DFT results

Q: What does DFT-HSE06 give for Ga2AlSbAs2 [Cm]?
A: The calculated band gap E_g is 1.35 eV.

Task: estimate the DFT-HSE06 result for Ga2AlN2P [Imm2] (+1% biaxial strain in the (100) plane).
Answer: calculated band gap E_g 0.89 eV

Q: What does DFT-HSE06 give for AlNb2Mo3 [P2/m]?
A: The calculated band gap E_g is 0.00 eV.

Q: What does B1WC give for LiSbSe2 [R-3m]?
A: The calculated band gap E_g is 1.19 eV.

Q: What does DD-RSH-CAM+SOC give for BaAsBS4 [C2/m]?
A: The calculated band gap E_g is 3.81 eV.

Q: What does LDA (VWN) give for CsYSeTe [R3m]?
A: The calculated band gap E_g is 1.40 eV.

Task: estimate the AM05 result for Hf2NSe [R3m].
Answer: calculated band gap E_g 0.00 eV

Q: What does optB88-vdW give for VWS2Se2 [Cm] (on the lattice of MoWS2Se2)?
A: The calculated band gap E_g is 0.00 eV.

Task: estimate the HLE16 result for MgZn4SSe4 [R3m].
Answer: calculated band gap E_g 2.81 eV

Q: What does CAM-B3LYP give for Ag2ZnSnS4 [I-42m] (+0.5% biaxial strain in the (001) plane)?
A: The calculated band gap E_g is 4.06 eV.

Task: estimate the DFT-HSE06 result for CsSrIrH6 [F-43m].
Answer: calculated band gap E_g 4.23 eV

Task: estimate the DFT-HSE06 result for BaAuAlGe2 [I4mm].
Answer: calculated band gap E_g 0.00 eV